Calculated properties

pristine Cu2O (111) facet, surface Cu atom (bonded to O, and to C of the adsorbate; 0.5 Å below the adsorbate-free surface's top heavy atom) beside intact adsorbed hexafluoroacetylacetone (enol), surface coverage 0.81 nm⁻²; r2SCAN ΔSCF on r2SCAN+rVV10 geometries (remark: its lab check passed, but had no case like this; another termination may be more stable; the surface is metastable, as it has a lower form; includes a rearrangement of the slab; at best metastable, as a reacted form is lower; less sure for a transition metal in a compound); Cu 2p3/2 BE shift from the substrate signal 0.46 eV; Cu 2p3/2 BE shift from the substrate line (initial-state part only) -0.03 eV; final-state (screening) contribution to the Cu 2p3/2 binding energy shift from the substrate line 0.49 eV